1. NbBa2O4 (I4/mmm): r²SCAN formation enthalpy -3.03 eV atom⁻¹
2. ZnHf2N (P6_3/mmc): r²SCAN formation enthalpy -1.04 eV atom⁻¹
3. Nb3Te4S2 (C2/m): r2SCAN+rVV10 formation enthalpy -0.76 eV atom⁻¹
4. AlRhY (Pnma): r²SCAN formation enthalpy -0.96 eV atom⁻¹
5. Al5Co2Ta (I4/mmm): r²SCAN formation enthalpy -0.43 eV atom⁻¹
6. beta-SrCN2: r²SCAN formation enthalpy -0.98 eV atom⁻¹ [experimental value: SrCN2 (phase not stated): formation enthalpy = -72.5 kcal/mol (298 K)]
7. CdC2O4 (P21/c): r²SCAN formation enthalpy -1.28 eV atom⁻¹
8. Lu2Ba2O5 (Ima2): r2SCANh formation enthalpy -3.38 eV atom⁻¹
9. Ni5CaSi2 (I4/mmm): r²SCAN formation enthalpy -0.27 eV atom⁻¹
10. Cr3Tl2Te6 (C2/m): r²SCAN formation enthalpy -0.43 eV atom⁻¹
11. Ir3Fe13 (P4/mmm): r²SCAN formation enthalpy -0.13 eV atom⁻¹
12. BaMn2As2 (P-3m1): r²SCAN formation enthalpy -0.91 eV atom⁻¹
13. Tb5AsSe5 (C2/m): r2SCAN+rVV10 formation enthalpy -2.14 eV atom⁻¹
14. VTi3S6 (R-3): r²SCAN formation enthalpy -1.56 eV atom⁻¹
15. Ga3ZnLa (I4mm): r²SCAN formation enthalpy -0.59 eV atom⁻¹
16. Ca3MgH2 (Cmcm): r²SCAN formation enthalpy -0.34 eV atom⁻¹